Compound & Method & Dipole moment μ [D] \\
\hline
gaseous Hf(CH2SiH2CH2SiH2(cyclo[CHCHCHCHCH]))CpCl2 & ωB97X-D3(BJ) & 2.68 \\